First-principles data

LiIrF₆ [R3̄] | r2SCAN meta-GGA | net magnetization 0.00 μB per atom
CaGeN [P4/nmm] | r2SCAN meta-GGA | atomic volume 15.9 Å^3/atom